Compound  Space group  Case  Functional  Result  experiment
monoclinic Rb2Cu2Cl3Br3  Cm, #8  -  GGA-PBEsol  a-axis length 12.14 Å; b 6.883 Å; cell parameter along the c axis 6.147 Å; ρ 4.166 g/cm³; mean nearest-neighbour (NN) spacing 2.569 Å; lattice parameter β (conventional cell) 90.97 degrees  -
TaWN2  Pmm2  +1% biaxial strain in the (010) plane  GGA-PBEsol  a-axis length 2.891 Å; b 2.872 Å; cell parameter along the c axis 5.047 Å; ρ 15.57 g/cm³; mean nearest-neighbour (NN) spacing 2.204 Å; minimum distance from W to its nearest neighbors 2.198 Å  -
orthorhombic W3GeSi5  Fmm2, #42  at 7.5 GPa  GGA-PBEsol  a-axis length 4.505 Å; b 13.52 Å; cell parameter along the c axis 7.804 Å; ρ 10.69 g/cm³; mean nearest-neighbour (NN) spacing 2.573 Å; minimum distance from Ge to its nearest neighbors 2.597 Å  -
orthorhombic TiNbO4  Cmmm, #65  -  GGA-PBEsol  a-axis length 6.621 Å; b 6.758 Å; cell parameter along the c axis 2.953 Å; ρ 5.148 g/cm³; mean nearest-neighbour (NN) spacing 1.981 Å; minimum distance from Nb to its nearest neighbors 2.010 Å  -
monoclinic In2Al2S3Se  Pm, #6  +1.5% biaxial strain in the (010) plane  GGA-PBEsol  a-axis length 4.606 Å; b 3.777 Å; cell parameter along the c axis 10.44 Å; ρ 4.193 g/cm³; mean nearest-neighbour (NN) spacing 2.453 Å; minimum distance from Se to its nearest neighbors 2.652 Å  -
orthorhombic PtNiSi2  Pmn2_1, #31  -0.75% uniaxial strain along [010]  GGA-PBEsol  a-axis length 3.511 Å; b 5.300 Å; cell parameter along the c axis 5.763 Å; ρ 9.597 g/cm³; mean nearest-neighbour (NN) spacing 2.344 Å; minimum distance from Ni to its nearest neighbors 2.350 Å  -
Pt2Ni3Cu5  C2/m  +1.5% uniaxial strain along [100]  GGA-PBE  a-axis length 4.537 Å; b 12.98 Å; cell parameter along the c axis 4.507 Å; ρ 11.75 g/cm³; mean nearest-neighbour (NN) spacing 2.558 Å; minimum distance from Ni to its nearest neighbors 2.552 Å  -
orthorhombic NbMo2ReS8  Imm2, #44  +1.5% biaxial strain in the (010) plane  PBE+D3(BJ)  a-axis length 3.208 Å; b 24.06 Å; cell parameter along the c axis 5.558 Å; ρ 5.631 g/cm³; mean nearest-neighbour (NN) spacing 2.409 Å; minimum distance from S to its nearest neighbors 2.394 Å  -
Fe3Ni  Fm-3m  at 12 GPa  GGA-PBEsol  a-axis length 5.524 Å; ρ 8.916 g/cm³; mean nearest-neighbour (NN) spacing 2.392 Å; minimum distance from Ni to its nearest neighbors 2.392 Å; longest Ni–neighbour distance in the first coordination sphere 2.392 Å; volumetric strain -5.077 %  -
trigonal Sn2Re2S7Se  P3m1, #156  +2% biaxial strain in the (0001) plane  PBE+D3(BJ)  a-axis length 3.505 Å; cell parameter along the c axis 23.29 Å; ρ 6.120 g/cm³; mean nearest-neighbour (NN) spacing 2.527 Å; minimum distance from Se to its nearest neighbors 2.547 Å; longest Se–neighbour distance in the first coordination sphere 2.547 Å  -
tetragonal ordered Zr0.75Ti0.25O2  I-42m, #121  -2% biaxial strain in the (110) plane  GGA-PBEsol  a-axis length 5.042 Å; cell parameter along the c axis 10.17 Å; ρ 5.779 g/cm³; mean nearest-neighbour (NN) spacing 1.976 Å; minimum distance from O to its nearest neighbors 1.840 Å; longest O–neighbour distance in the first coordination sphere 2.200 Å  -
Cu2AsCl  P4mm  -  rev-vdW-DF2  a-axis length 3.551 Å; cell parameter along the c axis 5.970 Å; ρ 5.238 g/cm³; mean nearest-neighbour (NN) spacing 2.457 Å  -
hexagonal Mn3Fe3Ge2  P-6m2, #187  -4.5% uniaxial strain along [0001]  GGA-PBEsol  a-axis length 5.164 Å; cell parameter along the c axis 3.898 Å; ρ 8.809 g/cm³; mean nearest-neighbour (NN) spacing 2.436 Å; minimum distance from Mn to its nearest neighbors 2.418 Å; longest Mn–neighbour distance in the first coordination sphere 2.696 Å  -
orthorhombic GeHfO4  Cmmm, #65  -0.8% uniaxial strain along [001]  GGA-PBE  a-axis length 6.615 Å; b 6.728 Å; cell parameter along the c axis 3.054 Å; ρ 7.701 g/cm³; mean nearest-neighbour (NN) spacing 1.960 Å; minimum distance from Hf to its nearest neighbors 2.062 Å  -
hexagonal V2SiN2S2  P-6m2, #187  -  GGA-PBE  a-axis length 3.020 Å; cell parameter along the c axis 10.36 Å; ρ 4.505 g/cm³; mean nearest-neighbour (NN) spacing 2.082 Å; minimum distance from N to its nearest neighbors 1.744 Å; longest N–neighbour distance in the first coordination sphere 2.168 Å  -
orthorhombic IrPtO4  Pmmm, #47  -  GGA-PBE  a-axis length 3.213 Å; b 6.439 Å; cell parameter along the c axis 6.457 Å; ρ 11.22 g/cm³; mean nearest-neighbour (NN) spacing 1.991 Å; minimum distance from Pt to its nearest neighbors 1.997 Å  -
hexagonal TaMoSe2Te2  P-6m2, #187  +3.6% biaxial strain in the (0001) plane  rev-vdW-DF2  a-axis length 3.587 Å; cell parameter along the c axis 13.30 Å; ρ 7.732 g/cm³; mean nearest-neighbour (NN) spacing 2.700 Å; minimum distance from Ta to its nearest neighbors 2.790 Å; longest Ta–neighbour distance in the first coordination sphere 2.790 Å  -
GeBi2Se4  -  ultrathin sheet  GGA-PBEsol  a-axis length 4.030 Å; mean nearest-neighbour (NN) spacing 2.808 Å; thickness excluding van der Waals radii 10.44 Å  -
TaNbCo4  F-43m  spins ferromagnetic  GGA-PBEsol  a-axis length 6.636 Å; ρ 11.58 g/cm³; mean nearest-neighbour (NN) spacing 2.478 Å  -
HfSe2 (hafnium(IV) selenide)  -  ultrathin sheet  GGA-PBEsol  a-axis length 3.713 Å; mean nearest-neighbour (NN) spacing 2.659 Å; thickness excluding van der Waals radii 3.146 Å  -
trigonal GaTaCGe  P3m1, #156  at 1.5 GPa  GGA-PBEsol  a-axis length 3.130 Å; ρ 8.925 g/cm³; mean nearest-neighbour (NN) spacing 2.158 Å  -
orthorhombic FeNiB  Fmmm, #69  -  GGA-PBE  a-axis length 4.213 Å; b 7.055 Å; cell parameter along the c axis 7.234 Å; ρ 7.745 g/cm³; mean nearest-neighbour (NN) spacing 2.138 Å; minimum distance from Ni to its nearest neighbors 2.138 Å  -
WSeTe  -  sheet  r²SCAN  a-axis length 3.436 Å; mean nearest-neighbour (NN) spacing 2.607 Å; thickness excluding van der Waals radii 3.461 Å; minimum distance from Se to its nearest neighbors 2.554 Å; longest Se–neighbour distance in the first coordination sphere 2.554 Å  -
monoclinic ordered Sc0.8Al0.2N  C2/m, #12  +1% biaxial strain in the (010) plane  GGA-PBE  a-axis length 10.51 Å; b 3.126 Å; cell parameter along the c axis 7.769 Å; ρ 4.126 g/cm³; mean nearest-neighbour (NN) spacing 2.198 Å; minimum distance from Sc to its nearest neighbors 2.216 Å  -
K2TaNbO6  Amm2  -1.5% biaxial strain in the (001) plane  GGA-PBEsol  a-axis length 3.922 Å; b 7.845 Å; cell parameter along the c axis 8.157 Å; ρ 5.929 g/cm³; mean nearest-neighbour (NN) spacing 2.091 Å; minimum distance from Nb to its nearest neighbors 1.878 Å  -
B2 PdIn  -  -  GGA-PBEsol  a-axis length 3.249 Å; ρ 10.71 g/cm³; mean nearest-neighbour (NN) spacing 2.814 Å; minimum distance from In to its nearest neighbors 2.814 Å; longest In–neighbour distance in the first coordination sphere 2.814 Å  a = 3.246 Å (CsCl type)
tetragonal La2Sb  I4/mmm, #139  +1.6% biaxial strain in the (001) plane  GGA-PBEsol  a-axis length 4.646 Å; cell parameter along the c axis 17.83 Å; ρ 6.897 g/cm³; mean nearest-neighbour (NN) spacing 3.285 Å; minimum distance from Sb to its nearest neighbors 3.285 Å; longest Sb–neighbour distance in the first coordination sphere 3.379 Å  unstrained La2Sb (I4/mmm): a = 4.626, c = 18.06 Å (powder, 298 K, X-ray diffraction), density = 6.87 g/cm³ (298 K, X-ray density)
tetragonal ordered HgSe0.8Te0.2  I-4m2, #119  -3% uniaxial strain along [001]  r²SCAN  a-axis length 4.507 Å; cell parameter along the c axis 30.20 Å; ρ 7.832 g/cm³; mean nearest-neighbour (NN) spacing 2.701 Å; minimum distance from Te to its nearest neighbors 2.810 Å; longest Te–neighbour distance in the first coordination sphere 2.810 Å  -
rhombohedral ordered In0.5Ga0.5As  R3m, #160  -  GGA-PBE  a-axis length 4.224 Å; cell parameter along the c axis 41.48 Å; ρ 5.200 g/cm³; mean nearest-neighbour (NN) spacing 2.551 Å; minimum distance from Ga to its nearest neighbors 2.487 Å; longest Ga–neighbour distance in the first coordination sphere 2.559 Å  -
trigonal Sn2Mo2S7Se  P3m1, #156  -  PBE+D3(BJ)  a-axis length 3.368 Å; cell parameter along the c axis 24.13 Å; ρ 5.132 g/cm³; mean nearest-neighbour (NN) spacing 2.515 Å  -
triclinic SiO2 (silicon(IV) oxide)  P1, #1  +1% biaxial strain in the (001) plane  GGA-PBEsol  a-axis length 4.988 Å; b 7.181 Å; cell parameter along the c axis 7.060 Å; ρ 1.909 g/cm³; mean nearest-neighbour (NN) spacing 1.623 Å; minimum distance from O to its nearest neighbors 1.612 Å  unstrained SiO2 (α-tridymite, triclinic (pseudo-orthorhombic), P1): density = 2.281 g/cm³
trigonal HgZn2SeTe2  P3m1, #156  -  GGA-PBEsol  a-axis length 4.293 Å; cell parameter along the c axis 10.59 Å; ρ 6.537 g/cm³; mean nearest-neighbour (NN) spacing 2.578 Å  -